Simulation summary

With PBE, we obtain for barium peroxide (BaO2) (Fm-3m, cubic) a ΔH_f of -1.1 eV atom⁻¹. Experimentally, BaO2 (I4/mmm) has a formation enthalpy of -634.3 kJ/mol, or -2.191 eV/atom (single crystal, 298 K).
With PBE, we obtain for MoNbSi8W2 (Cmmm, orthorhombic) (remark: doubtful: it includes the strain energy of another functional's geometry) a ΔH_f of -0.4 eV atom⁻¹.
Calculations on HfWSiGe (Pmmm) with PBE yield a ΔH_f of -0.1 eV atom⁻¹.
Calculations on AgNiSn2 (P-3m1, trigonal) with r2SCAN (remark: doubtful: it includes the strain energy of another functional's geometry) yield a ΔH_f of -0.1 eV atom⁻¹.
With PET-OMat-S (machine-learned potential), we obtain for InB4As5 (R3m) (remark: doubtful: it includes the strain energy of another functional's geometry) a ΔH_f of 0.1 eV atom⁻¹.
Calculations on ordered Zr0.5Ti0.5Si (P21/m, monoclinic) with PBE (remark: doubtful: it includes the strain energy of another functional's geometry) yield a ΔH_f of -0.8 eV atom⁻¹.
Calculations on CoFeMn (P3m1, trigonal) with PET-OMat-S (machine-learned potential) yield a ΔH_f of 0.1 eV atom⁻¹.
Calculations on HfMo2W2Zr (Imm2, orthorhombic) with PET-OMAD-S (machine-learned potential) yield a ΔH_f of -0.1 eV atom⁻¹.
Calculations on MgRu6As2P2 (Amm2) with PBE yield a ΔH_f of -0.4 eV atom⁻¹.
With SevenNet-0 (machine-learned potential), we obtain for a sheet of Br3ClFeMg a ΔH_f of -1.2 eV atom⁻¹.
Calculations on KCuI3 (P63/mmc) with PBE yield a ΔH_f of -0.7 eV atom⁻¹.
Calculations on GeSc2Te4 (I-4m2, tetragonal) with PBEsol yield a ΔH_f of -0.8 eV atom⁻¹.
Calculations on GaO3Sc (Cm, monoclinic) with MACE-MPA-0+D3(BJ) (machine-learned potential) yield a ΔH_f of -2.8 eV atom⁻¹.
With PBE, we obtain for ordered PbS0.75Se0.25 (Cmmm, orthorhombic) a ΔH_f of -0.6 eV atom⁻¹.
Calculations on AlAsGa3Sb3 (R3m, rhombohedral) with MACE-MPA-0 (machine-learned potential) yield a ΔH_f of -0.2 eV atom⁻¹.
Calculations on NbTi5 (Pmm2, orthorhombic) with PET-OMAD-S (machine-learned potential) yield a ΔH_f of 0.0 eV atom⁻¹.
With PBEsol, we obtain for Ge3Sb4 (P31c, trigonal) a ΔH_f of 0.2 eV atom⁻¹.
With PBE, we obtain for HfMnPb2Si2 (C2/m, monoclinic) (remark: doubtful: it includes the strain energy of another functional's geometry) a ΔH_f of 0.2 eV atom⁻¹.
Calculations on LaLuNb2O8 (C2) with MS2 (remark: doubtful: it includes the strain energy of another functional's geometry) yield a ΔH_f of -3.2 eV atom⁻¹.
With MACE-MPA-0 (machine-learned potential), we obtain for FeMoPt2 (Pmmm, orthorhombic) a ΔH_f of -0.2 eV atom⁻¹.
Calculations on NbSTe (R3m, rhombohedral) with r2SCAN+rVV10 (remark: doubtful: it includes the strain energy of another functional's geometry) yield a ΔH_f of -0.9 eV atom⁻¹.
With MACE-MPA-0 (machine-learned potential), we obtain for NbS3TeW (P3m1, trigonal) (remark: doubtful: it includes the strain energy of another functional's geometry) a ΔH_f of -0.7 eV atom⁻¹.
Calculations on Cd2MgSe3 (P3m1, trigonal) with PET-OMAD-S (machine-learned potential) yield a ΔH_f of -0.8 eV atom⁻¹.
Calculations on AlCo2CuO4 (C2/m, monoclinic) with AM05 (remark: doubtful: it includes the strain energy of another functional's geometry) yield a ΔH_f of -1.0 eV atom⁻¹.
Calculations on Ge2SbScTe5 (P3m1, trigonal) with LDA (remark: doubtful: it includes the strain energy of another functional's geometry) yield a ΔH_f of -0.4 eV atom⁻¹.
Calculations on GaSbSe2Te (R3m, rhombohedral) with optB88-vdW yield a ΔH_f of -0.3 eV atom⁻¹.
Calculations on Ge2TaTi (Amm2, orthorhombic) with PBEsol yield a ΔH_f of -0.4 eV atom⁻¹.
Calculations on AlLa2LuO6 (P4/mmm, tetragonal) with PBE yield a ΔH_f of -3.1 eV atom⁻¹.
With PBEsol, we obtain for MgAu2 (Fd-3m) a ΔH_f of -0.3 eV atom⁻¹.
Calculations on Au3Ni3Sn2 (Pm, monoclinic) with MACE-MPA-0 (machine-learned potential) yield a ΔH_f of 0.0 eV atom⁻¹.
Calculations on BeHg4SeTe4 (R3m, rhombohedral) with revPBE+D3(BJ) yield a ΔH_f of 0.0 eV atom⁻¹.
Calculations on LuAlO3 (R3c) with PBEsol yield a ΔH_f of -3.3 eV atom⁻¹.